* Ge2SiN4 [Imma], -3% biaxial strain in the (001) plane, other dimensions held: DFT (PBE) computed band gap 2.39 eV
* monoclinic ScGaAl2N4 [#6], +1.6% equibiaxial strain in (001): DFT (PBE) computed smallest direct gap 3.154 eV
* rhombohedral YMo6S8 [#148]: DFT-LDA (remark: doubtful) density of states within about 0.4 eV of the Fermi level 0.275 states/eV per atom
* tetragonal Pb2TiRuO6 [#87]: DFT (PBE) formation energy -1.64 eV/atom
* MgCd3Zn3O7 [Cm], +1.6% uniaxial strain along [001], other dimensions held: DFT (PBE) mean distance to the nearest neighbour 2.070 Å, shortest distance from Zn to its first shell of neighbours 2.001 Å, longest distance from Zn to its first shell of neighbours 2.041 Å
* HgZn4Te5 [I-4]: DFT (PBEsol) volume 29.0 Å³/atom
* rhombohedral InGa2AlSb4 [#160], under uniaxial strain of +3% in the [0001] direction: DFT (r2SCAN) (remark: doubtful: the gap is so narrow that the bands may be crossed or inverted) computed smallest direct gap 0.055 eV
* CoPtGeSi [Pm]: WC (remark: doubtful: it includes the strain energy of another functional's geometry) formation energy -0.47 eV/atom
* orthorhombic Sn3Si5Ge8 [#25]: PET-MAD-S 1.6 (machine-learned potential) bulk modulus 66 GPa
* trigonal HfZr3Se8 [#164], +1.6% biaxial (0001) strain at constant perpendicular cell length: HSE06+D3(BJ)-ATM (remark: doubtful: the step to a band edge, which was taken from another method's bands, may not hold here) computed band gap 0.79 eV
* monoclinic TiMoN2O2 [#12], +1% biaxial (010) strain at constant perpendicular cell length: DFT (PBE) mean electron effective mass 0.97 m_e
* monoclinic VW3MoC4N [#8]: DFT-LDA density of states within about 0.2 eV of the Fermi level 0.177 states/eV per atom
* orthorhombic Zr2NbN3 [#69]: DFT (PBEsol) density of states within about 0.4 eV of the Fermi level 0.405 states/eV per atom
* delta2-MoN: DFT-LDA (remark: doubtful) mean Fermi velocity 3.719 10⁵ m/s
* trigonal Sn4S3Se4Te [#156], under uniaxial strain of -3% in the [0001] direction: r2SCAN+D3(BJ) lattice constant a 3.803 Å, lattice constant c 24.06 Å, density 5.589 g/cm³, mean distance to the nearest neighbour 2.673 Å, shortest distance from S to its first shell of neighbours 2.610 Å, longest distance from S to its first shell of neighbours 2.615 Å
* VSn2NbSe8 [P2/m]: DFT-LDA net magnetic moment 0.13 μB/atom